At the WC level, Cs2SeI4 (space group I4/mmm) (-1.2% biaxial strain in the (001) plane) shows a V/N of 49.1 Å³ per atom.
According to DFT-LDA, Zn3HgCd3S7 (space group R3m) has a V/N of 21.9 Å³ per atom.
At the TM level, ordered TiTa2.5Nb0.5 (space group I4/mmm) shows a V/N of 17.6 Å³ per atom.
According to DFT (r2SCAN), SnHfO4 (space group P2_1/c) has a V/N of 12.3 Å³ per atom.